Relaxed structures from a DFT study of Zn on Ge's site at the Lomer edge dislocation in Ge (Fd-3m)

They can include metastable forms and reference structures, such as a clean host or a free molecule. Learned potentials proposed many of the starting structures, and made any amorphous part.

The defect in the dipole's cell (Ge559Zn, charge -2), relaxed in r2SCAN:
560
Lattice="19.962 -20.1924 -2.0262 19.9653 20.1924 1.9898 0 0 16.0607" pbc="T T T"
Ge 32.642 -6.302 -0.053
Ge 30.607 -4.731 -0.067
Ge 20.044 -18.037 -0.019
Ge 22.148 -16.592 -0.021
Ge 18.17 -16.546 -0.016
Ge 20.489 -12.269 -0.02
Ge 24.497 -12.276 -0.02
Ge 16.584 -12.212 -0.014
Ge 12.657 -12.088 -0.012
Ge 26.56 -10.852 -0.024
Ge 10.643 -10.764 -0.01
Ge 14.66 -10.765 -0.014
Ge 18.557 -10.794 -0.016
Ge 22.498 -10.819 -0.023
Ge 8.646 -6.772 -0.008
Ge 12.641 -6.771 -0.012
Ge 16.519 -6.607 -0.014
Ge 20.397 -6.489 -0.02
Ge 24.436 -6.447 -0.028
Ge 28.574 -6.302 -0.049
Ge 10.643 -5.474 -0.01
Ge 6.781 -5.265 -0.008
Ge 14.506 -5.265 -0.013
Ge 18.356 -5.057 -0.018
Ge 22.339 -5.033 -0.023
Ge 26.411 -4.952 -0.036
Ge 34.804 -4.953 -0.044
Ge 9.398 -1.309 -0.01
Ge 11.89 -1.309 -0.01
Ge 5.634 -0.82 -0.004
Ge 15.652 -0.819 -0.016
Ge 1.602 -0.745 -0.003
Ge 19.687 -0.745 -0.018
Ge 23.729 -0.695 -0.025
Ge 37.488 -0.694 -0.04
Ge 27.813 -0.551 -0.032
Ge 33.404 -0.551 -0.041
Ge 19.676 -19.445 1.989
Ge 22.331 -15.16 1.989
Ge 18.358 -15.128 1.99
Ge 20.393 -13.695 1.988
Ge 24.419 -13.74 1.986
Ge 16.515 -13.583 1.994
Ge 10.644 -9.427 1.997
Ge 14.661 -9.424 1.994
Ge 18.56 -9.397 1.992
Ge 22.504 -9.366 1.985
Ge 26.576 -9.34 1.979
Ge 30.607 -9.327 1.975
Ge 8.63 -8.104 1.999
Ge 12.656 -8.103 1.996
Ge 16.586 -7.979 1.993
Ge 20.489 -7.918 1.988
Ge 24.504 -7.915 1.981
Ge 28.583 -7.813 1.968
Ge 10.643 -4.172 1.997
Ge 6.868 -3.902 1.999
Ge 14.421 -3.902 1.995
Ge 18.174 -3.639 1.99
Ge 22.16 -3.599 1.985
Ge 26.276 -3.496 1.977
Ge 34.94 -3.496 1.969
Ge 30.609 -3.254 1.972
Ge 8.871 -2.598 1.998
Ge 12.417 -2.6 1.997
Ge 5.189 -2.219 2.003
Ge 16.099 -2.218 1.992
Ge 20.052 -2.154 1.99
Ge 24.076 -2.111 1.985
Ge 37.138 -2.111 1.969
Ge 28.243 -1.964 1.977
Ge 32.972 -1.964 1.969
Ge 8.274 1.974 2.001
Ge 13.015 1.974 1.995
Ge 4.104 2.114 2.005
Ge 17.185 2.114 1.991
Ge 21.207 2.155 1.987
Ge 25.15 2.224 1.988
Ge 36.067 2.224 1.976
Ge 28.837 2.6 1.978
Ge 32.378 2.598 1.977
Ge 10.643 3.244 1.997
Ge 6.301 3.498 2.001
Ge 14.986 3.498 1.995
Ge 19.102 3.601 1.991
Ge 23.081 3.646 1.99
Ge 26.833 3.903 1.982
Ge 34.381 3.903 1.978
Ge 30.608 4.175 1.98
Ge 8.621 7.834 1.999
Ge 12.668 7.834 1.996
Ge 16.754 7.917 1.997
Ge 20.763 7.923 1.988
Ge 24.667 7.98 1.984
Ge 28.596 8.104 1.981
Ge 10.644 9.349 1.987
Ge 14.689 9.341 1.995
Ge 18.753 9.372 1.99
Ge 22.694 9.4 1.985
Ge 26.591 9.426 1.983
Ge 24.734 13.585 1.983
Ge 16.818 13.745 1.988
Ge 20.855 13.703 1.988
Ge 22.896 15.135 1.986
Ge 18.912 15.16 1.987
Ge 20.042 -18.039 3.998
Ge 22.145 -16.595 3.994
Ge 18.169 -16.547 3.994
Ge 20.49 -12.269 3.997
Ge 24.502 -12.269 3.992
Ge 16.585 -12.212 4.001
Ge 12.657 -12.087 4.004
Ge 10.643 -10.764 4.005
Ge 14.66 -10.765 4.002
Ge 18.558 -10.793 3.999
Ge 22.499 -10.818 3.994
Ge 26.569 -10.84 3.99
Ge 8.645 -6.772 4.007
Ge 12.642 -6.771 4.003
Ge 16.52 -6.607 4.001
Ge 20.397 -6.49 3.996
Ge 24.434 -6.45 3.992
Ge 28.563 -6.308 3.988
Ge 32.652 -6.308 3.985
Ge 10.643 -5.474 4.005
Ge 6.781 -5.265 4.007
Ge 14.507 -5.265 4.003
Ge 18.356 -5.057 3.998
Ge 22.339 -5.033 3.995
Ge 26.406 -4.952 3.991
Ge 34.809 -4.952 3.983
Ge 30.607 -4.765 3.987
Ge 9.397 -1.309 4.005
Ge 11.89 -1.31 4.005
Ge 5.633 -0.821 4.011
Ge 15.653 -0.82 3.999
Ge 1.6 -0.746 4.013
Ge 19.688 -0.746 3.998
Ge 23.73 -0.696 3.995
Ge 37.487 -0.695 3.979
Ge 27.83 -0.56 3.991
Ge 33.386 -0.56 3.983
Ge 7.862 0.557 4.008
Ge 13.424 0.557 4.002
Ge 3.757 0.694 4.012
Ge 17.53 0.696 3.998
Ge 21.573 0.747 3.995
Ge 25.604 0.824 3.993
Ge 35.614 0.825 3.98
Ge 29.361 1.311 3.987
Ge 31.855 1.311 3.987
Ge 10.644 4.78 4.006
Ge 6.436 4.961 4.009
Ge 14.853 4.961 4.002
Ge 18.92 5.034 3.999
Ge 22.895 5.063 3.995
Ge 26.748 5.265 3.99
Ge 34.469 5.265 3.985
Ge 30.609 5.477 3.987
Ge 8.593 6.314 4.006
Ge 12.695 6.314 4.003
Ge 16.83 6.452 4.003
Ge 20.858 6.497 3.997
Ge 24.736 6.609 3.991
Ge 28.611 6.774 3.989
Ge 32.606 6.775 3.985
Ge 18.749 10.826 3.998
Ge 22.692 10.796 3.993
Ge 26.591 10.767 3.991
Ge 14.677 10.853 3.999
Ge 24.666 12.213 3.991
Ge 16.747 12.277 3.997
Ge 20.761 12.274 3.995
Ge 12.668 12.379 3.991
Ge 19.094 16.594 3.996
Ge 23.079 16.553 3.994
Ge 21.2 18.038 3.994
Ge 19.676 -19.448 6.005
Ge 22.33 -15.16 6
Ge 18.353 -15.133 6.006
Ge 20.391 -13.699 6.003
Ge 24.419 -13.741 5.997
Ge 16.514 -13.584 6.009
Ge 10.644 -9.427 6.013
Ge 14.661 -9.424 6.009
Ge 18.56 -9.398 6.007
Ge 22.504 -9.365 6.002
Ge 26.576 -9.339 6.001
Ge 30.607 -9.327 5.999
Ge 8.63 -8.104 6.015
Ge 12.656 -8.103 6.011
Ge 16.586 -7.979 6.009
Ge 20.489 -7.918 6.005
Ge 24.505 -7.914 6.003
Ge 28.584 -7.813 6.009
Ge 10.643 -4.172 6.013
Ge 6.868 -3.902 6.015
Ge 14.421 -3.902 6.011
Ge 18.174 -3.639 6.006
Ge 22.16 -3.599 6.004
Ge 26.277 -3.496 6.004
Ge 34.94 -3.496 5.997
Ge 30.609 -3.254 6.002
Ge 8.871 -2.598 6.013
Ge 12.417 -2.6 6.012
Ge 5.188 -2.219 6.018
Ge 16.099 -2.218 6.007
Ge 20.052 -2.154 6.006
Ge 24.076 -2.111 6.005
Ge 37.138 -2.111 5.989
Ge 28.244 -1.964 6.005
Ge 32.971 -1.965 5.997
Ge 8.273 1.973 6.016
Ge 13.015 1.973 6.009
Ge 4.103 2.113 6.02
Ge 17.185 2.114 6.005
Ge 21.208 2.154 6.003
Ge 25.15 2.223 5.999
Ge 36.066 2.224 5.986
Ge 28.838 2.599 5.997
Ge 32.379 2.597 5.996
Ge 10.643 3.243 6.013
Ge 6.301 3.497 6.016
Ge 14.986 3.497 6.01
Ge 19.104 3.598 6.006
Ge 23.081 3.645 6
Ge 26.834 3.902 5.997
Ge 34.381 3.903 5.992
Ge 30.608 4.175 5.994
Ge 8.622 7.834 6.014
Ge 12.668 7.834 6.012
Ge 16.749 7.922 6.008
Ge 20.762 7.923 6.004
Ge 24.666 7.981 5.999
Ge 28.596 8.104 5.997
Ge 10.644 9.347 6.013
Ge 14.681 9.352 6.01
Ge 18.751 9.373 6.007
Ge 22.693 9.4 6
Ge 26.591 9.426 5.998
Ge 24.734 13.585 5.999
Ge 16.82 13.742 6.008
Ge 20.855 13.702 6.004
Ge 22.895 15.135 6.002
Ge 18.913 15.16 6.005
Ge 20.043 -18.038 8.013
Ge 18.165 -16.552 8.013
Ge 22.147 -16.593 8.009
Ge 20.488 -12.271 8.011
Ge 24.497 -12.276 8.003
Ge 16.584 -12.213 8.016
Ge 12.656 -12.089 8.018
Ge 26.56 -10.852 8.004
Ge 10.643 -10.765 8.02
Ge 14.659 -10.766 8.016
Ge 18.557 -10.794 8.014
Ge 22.497 -10.82 8.009
Ge 8.646 -6.772 8.022
Ge 12.641 -6.771 8.018
Ge 16.519 -6.607 8.017
Ge 20.397 -6.489 8.012
Ge 24.436 -6.447 8.012
Ge 28.574 -6.302 8.027
Ge 32.642 -6.303 8.023
Ge 10.643 -5.474 8.02
Ge 6.781 -5.264 8.023
Ge 14.506 -5.265 8.018
Ge 18.356 -5.057 8.014
Ge 22.339 -5.033 8.013
Ge 26.411 -4.953 8.018
Ge 34.804 -4.953 8.01
Ge 30.607 -4.731 8.041
Ge 9.397 -1.309 8.021
Ge 11.89 -1.31 8.02
Ge 5.634 -0.821 8.026
Ge 15.653 -0.82 8.015
Ge 1.601 -0.746 8.028
Ge 19.687 -0.746 8.013
Ge 23.73 -0.695 8.014
Ge 37.487 -0.694 7.999
Ge 27.814 -0.552 8.015
Ge 33.404 -0.551 8.005
Ge 7.863 0.557 8.024
Ge 13.424 0.557 8.017
Ge 3.757 0.694 8.027
Ge 17.529 0.696 8.013
Ge 21.573 0.746 8.011
Ge 25.6 0.829 8.002
Ge 35.617 0.83 7.989
Ge 29.361 1.306 8.003
Ge 31.856 1.306 8.002
Ge 10.644 4.78 8.02
Ge 6.435 4.961 8.024
Ge 14.854 4.961 8.017
Ge 18.921 5.033 8.011
Ge 22.898 5.058 8.01
Ge 26.747 5.264 8.005
Ge 34.469 5.264 8.001
Ge 30.609 5.474 8.003
Ge 8.592 6.314 8.023
Ge 12.695 6.314 8.02
Ge 16.831 6.451 8.014
Ge 20.861 6.494 8.012
Ge 24.736 6.608 8.006
Ge 28.611 6.772 8.004
Ge 32.605 6.773 8
Ge 18.749 10.826 8.015
Ge 22.692 10.796 8.008
Ge 26.591 10.767 8.006
Ge 14.677 10.852 8.021
Ge 24.666 12.213 8.007
Ge 16.747 12.277 8.019
Ge 20.761 12.274 8.012
Ge 12.668 12.379 8.032
Ge 19.094 16.594 8.014
Ge 23.079 16.553 8.01
Ge 21.2 18.038 8.01
Ge 19.675 -19.447 10.02
Ge 22.332 -15.159 10.017
Ge 18.354 -15.133 10.02
Ge 20.391 -13.699 10.018
Ge 24.42 -13.738 10.014
Ge 16.514 -13.585 10.024
Ge 10.644 -9.428 10.027
Ge 14.66 -9.425 10.024
Ge 18.558 -9.398 10.022
Ge 22.502 -9.365 10.016
Ge 26.572 -9.348 10.004
Ge 30.607 -9.311 10.014
Ge 8.63 -8.104 10.03
Ge 12.655 -8.103 10.026
Ge 16.585 -7.98 10.024
Ge 20.486 -7.919 10.02
Ge 24.502 -7.917 10.019
Ge 28.56 -7.818 10.049
Ge 10.643 -4.172 10.028
Ge 6.869 -3.902 10.03
Ge 14.42 -3.902 10.026
Ge 18.173 -3.638 10.021
Ge 22.16 -3.596 10.02
Ge 26.29 -3.493 10.03
Ge 34.928 -3.492 10.023
Ge 8.871 -2.597 10.028
Ge 12.416 -2.599 10.027
Ge 5.189 -2.219 10.033
Ge 16.098 -2.217 10.022
Ge 20.052 -2.154 10.02
Ge 24.084 -2.117 10.02
Ge 37.131 -2.117 10.004
Ge 28.274 -1.972 9.997
Ge 32.942 -1.971 9.989
Ge 8.273 1.974 10.031
Ge 13.015 1.974 10.024
Ge 4.103 2.113 10.035
Ge 17.186 2.114 10.021
Ge 21.208 2.154 10.018
Ge 25.156 2.215 10.017
Ge 36.061 2.216 10.006
Ge 28.839 2.596 10.012
Ge 32.378 2.595 10.012
Ge 10.643 3.244 10.028
Ge 6.3 3.498 10.031
Ge 14.986 3.498 10.025
Ge 19.103 3.6 10.021
Ge 23.085 3.64 10.018
Ge 26.835 3.9 10.012
Ge 34.38 3.9 10.008
Ge 30.608 4.173 10.01
Ge 8.621 7.834 10.03
Ge 12.668 7.834 10.027
Ge 16.755 7.916 10.02
Ge 20.764 7.922 10.018
Ge 24.667 7.98 10.014
Ge 28.596 8.103 10.012
Ge 10.644 9.349 10.039
Ge 14.69 9.341 10.025
Ge 18.754 9.371 10.022
Ge 22.695 9.399 10.016
Ge 26.592 9.425 10.013
Ge 24.734 13.585 10.014
Ge 16.818 13.745 10.028
Ge 20.855 13.703 10.02
Ge 22.896 15.135 10.017
Ge 18.912 15.16 10.023
Ge 30.612 -3.256 10.095
Ge 20.043 -18.038 12.026
Ge 18.165 -16.552 12.027
Ge 22.147 -16.593 12.024
Ge 20.489 -12.27 12.026
Ge 24.501 -12.271 12.022
Ge 16.585 -12.212 12.031
Ge 12.657 -12.088 12.033
Ge 10.643 -10.765 12.035
Ge 14.66 -10.765 12.032
Ge 18.557 -10.794 12.03
Ge 22.498 -10.819 12.023
Ge 26.564 -10.843 12.02
Ge 8.647 -6.773 12.037
Ge 12.64 -6.771 12.033
Ge 16.513 -6.607 12.031
Ge 20.385 -6.489 12.026
Ge 24.418 -6.439 12.022
Ge 28.603 -6.267 12.019
Ge 32.614 -6.267 12.015
Ge 10.643 -5.474 12.036
Ge 6.785 -5.264 12.038
Ge 14.503 -5.265 12.033
Ge 18.348 -5.057 12.029
Ge 22.324 -5.036 12.026
Ge 26.411 -4.989 12.021
Ge 34.804 -4.989 12.013
Zn 30.607 -4.802 12.019
Ge 9.397 -1.309 12.036
Ge 11.891 -1.309 12.035
Ge 5.633 -0.82 12.041
Ge 15.653 -0.819 12.03
Ge 1.6 -0.745 12.043
Ge 19.689 -0.745 12.028
Ge 23.733 -0.696 12.025
Ge 37.484 -0.695 12.01
Ge 27.833 -0.576 12.021
Ge 33.384 -0.576 12.014
Ge 7.862 0.557 12.039
Ge 13.424 0.558 12.032
Ge 3.756 0.694 12.043
Ge 17.53 0.696 12.028
Ge 21.576 0.746 12.025
Ge 25.615 0.816 12.023
Ge 35.603 0.817 12.011
Ge 29.36 1.3 12.018
Ge 31.856 1.3 12.017
Ge 10.645 4.782 12.036
Ge 6.436 4.961 12.039
Ge 14.854 4.961 12.032
Ge 18.92 5.035 12.028
Ge 22.898 5.058 12.025
Ge 26.748 5.262 12.02
Ge 34.469 5.262 12.015
Ge 30.609 5.474 12.017
Ge 8.592 6.315 12.038
Ge 12.696 6.315 12.035
Ge 16.829 6.454 12.031
Ge 20.86 6.494 12.027
Ge 24.736 6.608 12.021
Ge 28.611 6.771 12.019
Ge 32.606 6.773 12.015
Ge 14.681 10.844 12.024
Ge 18.751 10.826 12.029
Ge 22.694 10.796 12.023
Ge 26.592 10.766 12.021
Ge 24.667 12.213 12.022
Ge 16.749 12.274 12.035
Ge 20.764 12.273 12.027
Ge 19.094 16.597 12.03
Ge 23.08 16.554 12.025
Ge 21.2 18.038 12.025
Ge 12.691 12.375 12.071
Ge 30.608 -3.256 13.941
Ge 19.678 -19.446 14.034
Ge 22.332 -15.158 14.032
Ge 18.354 -15.133 14.035
Ge 20.391 -13.698 14.033
Ge 24.42 -13.738 14.029
Ge 16.514 -13.584 14.039
Ge 10.643 -9.428 14.043
Ge 14.66 -9.424 14.04
Ge 18.558 -9.398 14.037
Ge 22.502 -9.364 14.031
Ge 26.572 -9.348 14.036
Ge 30.607 -9.311 14.02
Ge 8.63 -8.104 14.045
Ge 12.655 -8.103 14.041
Ge 16.585 -7.979 14.039
Ge 20.486 -7.919 14.034
Ge 24.502 -7.917 14.025
Ge 28.559 -7.818 13.989
Ge 10.643 -4.172 14.043
Ge 6.869 -3.902 14.045
Ge 14.42 -3.902 14.041
Ge 18.173 -3.638 14.035
Ge 22.16 -3.596 14.03
Ge 26.289 -3.492 14.012
Ge 34.927 -3.492 14.004
Ge 8.871 -2.597 14.044
Ge 12.416 -2.599 14.043
Ge 5.189 -2.218 14.049
Ge 16.098 -2.217 14.038
Ge 20.052 -2.154 14.036
Ge 24.084 -2.117 14.031
Ge 37.131 -2.116 14.015
Ge 28.273 -1.971 14.046
Ge 32.942 -1.971 14.038
Ge 8.273 1.974 14.046
Ge 13.015 1.974 14.04
Ge 17.186 2.114 14.036
Ge 21.208 2.155 14.032
Ge 25.156 2.216 14.029
Ge 36.061 2.216 14.017
Ge 28.839 2.596 14.023
Ge 32.378 2.594 14.023
Ge 10.643 3.244 14.043
Ge 6.301 3.498 14.046
Ge 14.986 3.498 14.04
Ge 19.103 3.6 14.036
Ge 23.085 3.64 14.032
Ge 26.834 3.9 14.027
Ge 34.38 3.9 14.023
Ge 30.608 4.173 14.024
Ge 8.622 7.836 14.045
Ge 12.668 7.836 14.042
Ge 16.75 7.921 14.038
Ge 20.763 7.922 14.033
Ge 24.666 7.98 14.029
Ge 28.596 8.103 14.027
Ge 14.686 9.349 14.04
Ge 10.644 9.351 14.043
Ge 18.752 9.372 14.037
Ge 22.694 9.4 14.031
Ge 26.591 9.426 14.028
Ge 24.74 13.585 14.029
Ge 20.867 13.704 14.034
Ge 16.836 13.753 14.038
Ge 22.904 15.135 14.032
Ge 18.927 15.157 14.035
Ge 4.103 2.114 14.05
Ge 13.424 0.558 16.047
Ge 17.529 0.696 16.044
Ge 21.573 0.746 16.04
Ge 25.6 0.829 16.045
Ge 35.617 0.83 16.033
Ge 29.36 1.307 16.033
Ge 31.855 1.306 16.032
Ge 14.853 4.961 16.047
Ge 18.92 5.035 16.043
Ge 22.898 5.059 16.039
Ge 26.747 5.264 16.034
Ge 34.469 5.264 16.03
Ge 30.609 5.474 16.032
Ge 12.696 6.315 16.048
Ge 16.829 6.454 16.046
Ge 20.86 6.494 16.042
Ge 24.736 6.609 16.037
Ge 28.611 6.772 16.035
Ge 32.606 6.773 16.031
Ge 18.75 10.827 16.045
Ge 22.694 10.796 16.039
Ge 26.592 10.767 16.036
Ge 24.667 12.213 16.037
Ge 16.749 12.275 16.041
Ge 20.764 12.273 16.04
Ge 12.69 12.375 16.012
Ge 19.094 16.597 16.041
Ge 23.08 16.554 16.04
Ge 21.201 18.038 16.04
Ge 7.863 0.557 16.054
Ge 3.758 0.695 16.058
Ge 10.644 4.782 16.051
Ge 6.436 4.961 16.054
Ge 8.592 6.315 16.051
Ge 14.68 10.845 16.056
